| Formula | Symmetry | Functional | Result |
|---|---|---|---|
| Fe3Co | P4/mmm | DFT-r2SCAN | unscreened plasma energy of free electrons 6.32 eV; least unscreened plasma energy over polarisations 6.20 eV; lowest plasmon 7.06 eV; plasmonic quality −ε1/ε2 at 633 nm 0.04; sunlight absorbed by an opaque piece 38 %; daylight through a 10 nm film 24 % |
| PaRuAsH | P4/nmm | DFT-r2SCAN | unscreened plasma energy of free electrons 3.41 eV; least unscreened plasma energy over polarisations 2.86 eV; lowest plasmon 18.62 eV; sunlight absorbed by an opaque piece 49 %; daylight through a 10 nm film 23 %; width of hyperbolic range 0.00 eV |
| La4GePSe2 | P2/m | r2SCAN+rVV10 | unscreened plasma energy of free electrons 3.23 eV; lowest plasmon 0.90 eV; width of clear window above plasmon 0.00 eV; sunlight absorbed by an opaque piece 67 %; daylight through a 10 nm film 56 %; width of hyperbolic range 0.00 eV |
| Sc3HfRh4 | R-3m | DFT-r2SCAN | unscreened plasma energy of free electrons 5.17 eV; least unscreened plasma energy over polarisations 5.10 eV; lowest plasmon 11.47 eV; plasmonic quality −ε1/ε2 at 633 nm 0.34; sunlight absorbed by an opaque piece 45 %; daylight through a 10 nm film 45 % |
| ZrPtGa2 | Cmcm | DFT-r2SCAN | unscreened plasma energy of free electrons 4.05 eV; least unscreened plasma energy over polarisations 3.55 eV; lowest plasmon 16.71 eV; sunlight absorbed by an opaque piece 46 %; daylight through a 10 nm film 22 %; width of hyperbolic range 0.00 eV |
| ZrRh4Zn3 | P4/mmm | DFT-r2SCAN | unscreened plasma energy of free electrons 4.48 eV; least unscreened plasma energy over polarisations 4.35 eV; lowest plasmon 13.68 eV; sunlight absorbed by an opaque piece 45 %; daylight through a 10 nm film 21 %; width of hyperbolic range 0.00 eV |
| B33 HfPt | Cmcm | DFT-r2SCAN | unscreened plasma energy of free electrons 4.06 eV; least unscreened plasma energy over polarisations 3.43 eV; lowest plasmon 14.21 eV; plasmonic quality −ε1/ε2 at 633 nm 0.04; sunlight absorbed by an opaque piece 44 %; daylight through a 10 nm film 29 % |
| Cu2Ga3Al | P-4m2 | DFT-r2SCAN | unscreened plasma energy of free electrons 8.34 eV; least unscreened plasma energy over polarisations 8.12 eV; lowest plasmon 14.76 eV; sunlight absorbed by an opaque piece 24 %; daylight through a 10 nm film 16 %; width of hyperbolic range 0.00 eV |
| Ga7Al2 | P-31m | DFT-r2SCAN | unscreened plasma energy of free electrons 10.96 eV; lowest plasmon 14.10 eV; plasmonic quality −ε1/ε2 at 633 nm 4.1; sunlight absorbed by an opaque piece 6 %; daylight through a 10 nm film 8 %; width of hyperbolic range 0.00 eV |
| Pd3Cu2Au3 | Immm | DFT-r2SCAN | unscreened plasma energy of free electrons 5.55 eV; least unscreened plasma energy over polarisations 4.96 eV; plasmonic quality −ε1/ε2 at 633 nm 0.49; sunlight absorbed by an opaque piece 34 %; daylight through a 10 nm film 29 %; width of hyperbolic range 0.00 eV |
| Ni3Cu | Pmmm | DFT-r2SCAN | unscreened plasma energy of free electrons 6.34 eV; least unscreened plasma energy over polarisations 6.20 eV; lowest plasmon 4.94 eV; width of clear window above plasmon 0.00 eV; plasmonic quality −ε1/ε2 at 633 nm 0.79; sunlight absorbed by an opaque piece 27 % |
| CaIn2Ge2 | P-3m1 | DFT-r2SCAN | unscreened plasma energy of free electrons 1.77 eV; least unscreened plasma energy over polarisations 1.30 eV; lowest plasmon 13.05 eV; sunlight absorbed by an opaque piece 50 %; daylight through a 10 nm film 15 %; width of hyperbolic range 0.00 eV |
| LaIr2Zn2 | P4/mmm | DFT-r2SCAN | unscreened plasma energy of free electrons 4.09 eV; least unscreened plasma energy over polarisations 3.64 eV; lowest plasmon 13.16 eV; plasmonic quality −ε1/ε2 at 633 nm 0.27; sunlight absorbed by an opaque piece 40 %; daylight through a 10 nm film 22 % |
| Y2ScCu3 | P4/mmm | DFT-r2SCAN | unscreened plasma energy of free electrons 5.02 eV; least unscreened plasma energy over polarisations 4.49 eV; lowest plasmon 12.30 eV; plasmonic quality −ε1/ε2 at 633 nm 0.47; sunlight absorbed by an opaque piece 39 %; daylight through a 10 nm film 49 % |
| MgSb3 | Cmcm | r2SCAN+rVV10 | unscreened plasma energy of free electrons 4.34 eV; least unscreened plasma energy over polarisations 2.78 eV; lowest plasmon 14.93 eV; plasmonic quality −ε1/ε2 at 633 nm 0.35; sunlight absorbed by an opaque piece 37 %; daylight through a 10 nm film 19 % |
| La2Pd4CuSi3 | P-4m2 | DFT-r2SCAN | unscreened plasma energy of free electrons 4.29 eV; least unscreened plasma energy over polarisations 3.24 eV; lowest plasmon 13.73 eV; plasmonic quality −ε1/ε2 at 633 nm 0.21; sunlight absorbed by an opaque piece 42 %; daylight through a 10 nm film 36 % |